Calculated properties

With DFT (r2SCAN), we obtain for an In atom (neighbours O at 2.05, 2.12, 2.14 and 2.22 Å; nearest metal Zn at 3.01 Å; 1.94 Å from the defect) with the most spin in its sphere at an O vacancy (charge +1; the missing O was bonded to 3 In; nearest metals In at 1.9 Å, In at 2.0 Å, In at 2.2 Å, Zn at 3.1 Å and In at 3.2 Å) in amorphous InGaZnO4 (remark: a learned potential made the glass; it may ionize in a larger cell; this form is never the stable one in HSE06) a s-projected atomic spin population (PAW sphere) of 0.091 electrons, a p-orbital spin population in the atom's PAW sphere of 0.059 electrons and a d contribution to the atomic spin moment inside the PAW sphere of 0.009 electrons. Calculations on atomic O adsorbed on α-cristobalite SiO2(101) with 4.9 Cl per nm² (coverage of 0.61 nm⁻²) with r2SCAN+rVV10 (remark: at best metastable, as a reacted form is lower in r2SCAN+rVV10; a bond of the surface opens) yield an adsorbate net charge from Bader analysis of -0.86 e, a shift in the local vacuum level above the surface upon adsorption of 0.02 eV and a size of the Hirshfeld-partitioned spin moment on the adsorbed species of 0.00 μB.